α-cristobalite SiO₂(101) with 4.9 single Si-OH groups per nm², reaction O-VOCl2* + H2O → O-VCl2(OH)2* (addition across a double bond; following O-H* + VOCl3 → O-VOCl2* + HCl; the grafted V is bonded to one O of the surface), 1.63 nm² simulation cell; transition-state theory on rev-vdW-DF2//r2SCAN+rVV10 (remark: not checked against measurements); log10 k (s⁻¹) for barrier crossing from the adsorbed state, 300 °C: 2.7; log10 k (s⁻¹) for barrier crossing from the adsorbed state, 400 °C: 4.0
β-Si₃N₄(0001) with NH₂ and NH coverages of 6.0 and 6.0 nm⁻², etch step (*N)2(*NH)ZrF + HF(g) → (*N)2ZrF2···*NH2 (HF adding across the Zr-N back bond (to *NH); Zr in place of the reacting Si atom; the site also has a dative bond to *NH), lateral cell size: 1.50 nm²; transition-state theory on HSE06-D3(BJ)//r2SCAN+rVV10 with a ωB97M-V cluster correction (remark: r2SCAN+rVV10 missed its lab check on barriers; this method's largest rise lies between other states); log₁₀ of the surface reaction rate constant k (s⁻¹) from the adsorbed state at 25 °C: 2.8; log₁₀ of the surface reaction rate constant k (s⁻¹) from the adsorbed state at 250 °C: 7.3; log₁₀ of the surface reaction rate constant k (s⁻¹) from the adsorbed state at 600 °C: 9.8